Relaxed structures from a DFT study of gaseous La(OEt)3; name: triethoxolanthanum

They can include metastable forms and fragments. An ion may have rearranged or come apart. Learned potentials proposed many of the starting structures.

The neutral form of La(OEt)3 (6 C, 15 H, 1 La and 3 O atoms, singlet), relaxed in ωB97X-D3(BJ):
25
pbc="F F F"
La -0.126 0.902 -1.503
C -1.785 1.374 2.294
C -1.592 2.519 1.305
O -1.05 2.071 0.099
H -2.221 1.73 3.242
H -0.818 0.895 2.521
H -2.454 0.608 1.87
H -2.568 3.012 1.123
H -0.934 3.289 1.758
C -2.237 -2.436 -0.096
C -1.516 -2.373 -1.438
O -0.968 -1.11 -1.672
H -3.053 -1.695 -0.061
H -2.669 -3.435 0.083
H -1.539 -2.211 0.728
H -2.228 -2.632 -2.248
H -0.722 -3.146 -1.465
C 3.737 -0.189 -0.272
C 3.436 0.843 -1.354
O 2.062 0.984 -1.566
H 4.822 -0.298 -0.112
H 3.329 -1.173 -0.556
H 3.277 0.111 0.684
H 3.936 0.54 -2.296
H 3.88 1.817 -1.064

The cation of La(OEt)3 (6 C, 15 H, 1 La and 3 O atoms, charge +1, doublet), relaxed in ωB97X-D3(BJ):
25
pbc="F F F"
La -0.551 1.206 -1.963
C -1.342 1.152 2.093
C -0.948 2.392 1.309
O -0.744 2.1 -0.063
H -1.507 1.4 3.153
H -0.553 0.384 2.041
H -2.273 0.717 1.696
H -1.731 3.166 1.392
H -0.019 2.829 1.717
C -1.586 -2.286 -0.011
C -1.103 -2.214 -1.45
O -0.847 -0.878 -1.849
H -2.519 -1.714 0.117
H -1.784 -3.329 0.28
H -0.832 -1.875 0.679
H -1.854 -2.648 -2.132
H -0.176 -2.803 -1.576
C 2.224 -0.05 -0.035
C 2.856 0.607 -1.244
O 1.99 1.182 -2.133
H 2.998 -0.485 0.615
H 1.543 -0.86 -0.344
H 1.657 0.688 0.556
H 3.496 -0.08 -1.853
H 3.605 1.4 -0.994

The anion of La(OEt)3 (6 C, 15 H, 1 La and 3 O atoms, charge -1, doublet), relaxed in ωB97X-D3(BJ):
25
pbc="F F F"
La -0.341 1.16 -1.988
C -1.093 1.313 2.121
C -1.503 2.422 1.148
O -1.168 2.118 -0.158
H -1.365 1.563 3.162
H -0.003 1.151 2.075
H -1.585 0.365 1.847
H -2.599 2.592 1.247
H -1.02 3.372 1.47
C -1.717 -2.333 -0.141
C -1.496 -2.203 -1.65
O -1.12 -0.924 -2.012
H -2.504 -1.634 0.189
H -2.017 -3.358 0.14
H -0.793 -2.077 0.403
H -2.432 -2.503 -2.173
H -0.726 -2.946 -1.96
C 2.85 -0.174 0.182
C 3.06 0.644 -1.095
O 1.861 1.002 -1.682
H 3.811 -0.464 0.645
H 2.279 -1.09 -0.043
H 2.272 0.412 0.917
H 3.684 0.047 -1.799
H 3.665 1.544 -0.845
